We ran HSE06 on Mo$_{2}$ZrO$_{8}$ [P-31c, No. 163] and found that its calculated monolayer bandgap E$_{g}$ is 4.96 eV.

We ran r2SCAN on an Au$_{3}$Y$_{3}$Sb$_{4}$(110) slab [I-43d, No. 220] (half a plane of Sb termination above YAu) and found that its filled surface-state position with respect to the VB maximum is 0.28 eV, its offset of the empty surface band minimum below the bulk CBM is 0.22 eV and its average surface stress (f$_{xx}$ + f$_{yy}$)/2 (positive in tension) is 1.7 N/m.

When V$_{O}$-Ga$_{Mg}$ in rock-salt MgO is calculated with r2SCAN, the lowest energy found relative to the nearest-neighbour configuration for defects 3.64 Å apart in charge state +3 is -0.11 eV and the lowest energy found relative to the nearest-neighbour configuration for defects 4.7 Å apart in charge state +3 is -0.14 eV.

When a H$_{i}$ center in monoclinic wolframite NbScO$_{4}$ is calculated with HSE06 (remark: further charges may be stable), the full width at half maximum of the emission band at 300 K for hole capture at charge 0 is 0.72 eV.